Simulation summary

formula; case; theory; result
the fifth transition state in the aqueous cleavage of the Zr-O bond of Zr(OH)3-OZr(OH)3 (a cluster model of ZrO2) by H3PO4; "3 further explicit waters, etchant at 1 mol/L, a path on which the metal first binds the new group; at this point: Zr-O breaks"; ωB97M-V/SMD//B3LYP-D4; "WBI of the Zr–O bond to the leaving group 0.06; intrinsic atomic orbital partial charge on the central zirconium atom 1.78 e; leaving O atom charge (IAO) -0.83 e"
fourth transition state in the aqueous cleavage of the Zr-O bond of Zr(OH)3-OSi(OH)3 (a cluster model of a silicate of Zr) by H2O2 (keeping its O-O bond); "3 further explicit waters, etchant at 1 mol/L, a path on which the metal first binds the new group; at this point: Zr-O breaks"; ωB97M-V/SMD//B3LYP-D4; "WBI of the Zr–O bond to the leaving group 0.07; intrinsic atomic orbital partial charge on the central zirconium atom 1.74 e; leaving O atom charge (IAO) -0.90 e"
transition state in the aqueous cleavage of the Zr-O bond of ZrF3-OZr(OH)3 (a cluster model of ZrO2) by water; "3 further explicit waters, in pure water, hydrolysis; at this point: Zr-O breaks"; ωB97M-V/SMD//B3LYP-D4; "WBI of the Zr–O bond to the leaving group 0.10; intrinsic atomic orbital partial charge on the central zirconium atom 1.88 e; leaving O atom charge (IAO) -0.83 e"
first activated complex in the rupture of the Zr-O bond of the ZrO2 model cluster ZrF3-OZr(OH)3 by the combined action of HF and H3O⁺ in aqueous medium; "3 further explicit waters, etchant at 1 mol/L, its parts already together, a path on which the metal first binds the new group; at this point: Zr-F forms"; ωB97M-V/SMD//B3LYP-D4; "WBI of the Zr–O bond to the leaving group 0.47; intrinsic atomic orbital partial charge on the central zirconium atom 1.92 e; leaving O atom charge (IAO) -0.78 e; Wiberg bond order of the Zr–F bond being formed 0.08"